DFT results

Task: estimate the r2SCAN with HSE06 band edges result for interstitial Au in HfSiO4 (I41/amd) (remark: a lower state may be missing; the carriers may be the host's own; such peaks were too low in GaN).
Answer: emission peak if radiative (hole capture at charge -1) 2.35 eV